Q: What does DD-RSH-CAM give for chlorine in an interstitial position in luzonite-type Ga3AlAs4 (ordered alloy) (remark: a lower state may be missing; this method missed its lab check)?
A: The highest stable charge state is 1 e and the lowest value of q among the stable charge states is -1 e.

Q: What does r2SCAN with HSE06 band edges give for Sn on Al's site in GaAl3P4 [P-43m] (an ordered alloy) (remark: this method missed its lab check)?
A: The highest stable charge state is 1 e and the lowest value of q among the stable charge states is 0.00 e.

Task: estimate the DD-RSH-CAM result for substitutional germanium on the aluminum site in rhombohedral perovskite lanthanum aluminum oxide (remark: a lower state may be missing; a further charge may be stable; this method missed its lab check).
Answer: highest stable charge state 1 e and lowest value of q among the stable charge states -1 e

Task: estimate the HSE06 result for Ru on Mg's site in MgZnSe2 [P-4m2] (an ordered alloy).
Answer: highest stable charge state 2 e and lowest value of q among the stable charge states -1 e